Within r2SCAN, orthorhombic Mo2Si4TaTi in Pmm2 (biaxial ε∥ = +1.2%, (100) plane) is found to have an atomic volume of 15.0 Å^3/atom.

Within PBEsol, monoclinic N4NbO2Sc2Ta in Pm (remark: doubtful) is found to have an effective mass of electrons of 1.35 m_e.